Calculated properties

formula & method & remark & hopping diffusion barrier in the easiest direction [eV] & barrier for exchange with a surface atom [eV] \\
\hline
Cu adatom (single) on Cu(100), top layer Cu_3Ni in composition & RPBE & not checked against measurements; the added element's arrangement is assumed & 0.621 & 0.746 \\